Task: estimate the r²SCAN+rVV10 result for the (010) surface of PdF4 in Fdd2.
Answer: surface energy γ 0.51 J/m^2

Task: estimate the r²SCAN+rVV10 result for the (001) face of Rh$_{2}$SnAs in P2$_{1}$.
Answer: surface energy γ 0.93 J/m^2

Task: estimate the r2SCAN result for the (001) face of KMg$_{2}$V$_{4}$Si$_{8}$O$_{24}$ in P2/m.
Answer: surface energy γ 0.10 J/m^2

Q: What does r2SCAN give for the (110) face of AgAsO$_{3}$ in Fd$\bar{3}$m?
A: The surface energy γ is 0.77 J/m^2.

Q: What does r²SCAN+U+rVV10 give for the (101) face of Lu$_{2}$Cu$_{2}$O$_{5}$ in Pna2$_{1}$ (remark: may be polar)?
A: The surface energy γ is 1.58 J/m^2.

Task: estimate the r2SCAN result for the (211) face of Zn$_{2}$GeS$_{4}$ in I$\bar{4}$2m.
Answer: surface energy γ 0.51 J/m^2

Q: What does r2SCAN give for the (10$\bar{1}$7) face of Ti$_{2}$Ta$_{2}$AlC$_{3}$ in R$\bar{3}$m?
A: The surface energy γ is 2.41 J/m^2.

Task: estimate the r2SCAN result for the (101) surface of Pa3O in Immm.
Answer: surface energy γ 1.43 J/m^2

Q: What does r²SCAN+rVV10 give for the (110) surface of Cs7Zn12GaSe16 in P1?
A: The surface energy γ is 0.37 J/m^2.

Task: estimate the r²SCAN+rVV10 result for the (320) surface of Hf3W5Se10Cl6F6 in Amm2 (remark: perhaps lowered by a distortion).
Answer: surface energy γ 0.46 J/m^2

Task: estimate the r²SCAN+rVV10 result for the (10$\bar{1}$3) face of PtTl in P6/mmm.
Answer: surface energy γ 0.97 J/m^2

Q: What does r2SCAN give for the (105) face of Fe$_{5}$Co$_{4}$ in I4/mmm?
A: The surface energy γ is 2.87 J/m^2.

Q: What does r2SCAN give for the (001) face of CsRh$_{3}$O$_{6}$ in C2/m?
A: The surface energy γ is 0.30 J/m^2.

Task: estimate the r²SCAN+rVV10 result for the (0001) face of LiSrAs in P$\bar{6}$m2.
Answer: surface energy γ 0.88 J/m^2

Task: estimate the r2SCAN result for the (112) surface of PdAu6Tl in I4/mmm.
Answer: surface energy γ 0.85 J/m^2

Q: What does r2SCAN give for the (112) face of LaCo$_{3}$Ga$_{4}$ in P4/mmm?
A: The surface energy γ is 1.27 J/m^2.

Q: What does r²SCAN+rVV10 give for the (010) face of Be$_{4}$PoTe$_{3}$ in Pmn2$_{1}$?
A: The surface energy γ is 0.49 J/m^2.

Q: What does r2SCAN give for the (110) face of Sc$_{3}$PdCu in P4/nmm?
A: The surface energy γ is 1.27 J/m^2.

Q: What does r2SCAN give for the (010) face of Ba$_{2}$Sr$_{2}$Ca$_{2}$H$_{7}$Cl$_{4}$F in Pccm?
A: The surface energy γ is 0.19 J/m^2.

Task: estimate the r2SCAN result for the (210) surface of Be2SnSiAs4 in Pc.
Answer: surface energy γ 0.77 J/m^2

Task: estimate the r2SCAN result for the (11$\bar{2}$) face of Pb$_{3}$Pt$_{2}$Sn$_{3}$O$_{16}$ in P2.
Answer: surface energy γ 1.16 J/m^2

Q: What does r²SCAN+rVV10 give for the (110) face of NaSbSe$_{2}$ in C2/c?
A: The surface energy γ is 0.31 J/m^2.

Task: estimate the r2SCAN result for the (100) face of YMg$_{3}$(AsO$_{4}$)(SO$_{4}$)$_{3}$ in P$\bar{4}$m2.
Answer: surface energy γ 0.46 J/m^2

Q: What does r2SCAN give for the (11-21) surface of ZnSc2Ga2O7 in P63mc?
A: The surface energy γ is 1.42 J/m^2.